Simulation summary

crystal	space group	system	functional	result
In₃SbTe₂	#164	-	PET-OMat-S (machine-learned potential)	volume 30.4 Å³ per atom
Ru₂Ni₃Al₅	#65	(100) face, 4.1 Å slab	PBEsol	surface energy 2.25 J/m²
Ca2SnO4	Pbam	P substituting for O (4-fold site), 1 in 16	SOGGA11	calculated gap between filled and empty levels 0.120 eV
W₂Mo₄C₅Si	#156	neutral point defect W_Mo (site 4 of 4), supercell size: 48 atoms	r²SCAN+SOC	density of states within about 0.4 eV of the Fermi level 0.319 states/eV per atom
AuAlS₂	#13	-	PET-MAD-S 1.6 (machine-learned potential)	bulk modulus 87 GPa
TiAuAl	P63/mmc	(11-20) surface, 8.8 Å film	PBEsol	surface energy 1.73 J/m²
bcc Fe	#229	point defect Sc_Fe, 1 of 32 replaced	PBEsol+DMFT	largest lasting moment of a d shell in the paramagnet 1.998 μB; largest instantaneous moment of a d shell 2.473 μB
YRu₂Ge₂	#139	point defect As_Ge, 1 of 10 replaced	r2SCAN	substitution energy -0.52 eV